Computed values

When initially bare 4H-SiC(11-20), after adsorbing 1.9 Br per nm² (1.07 nm² cell) is calculated with rev-vdW-DF2//r2SCAN+rVV10 (remark: r2SCAN+rVV10 missed its lab check on level shifts), the change in the vacuum level from the unmodified surface, with potentials aligned deep in the slab is 0.01 eV.